First-principles data

At the PET-OMat-S (machine-learned potential) level, magnesium carbodiimide (Pnma, #62) shows a cell volume per atom of 11 Å³/atom.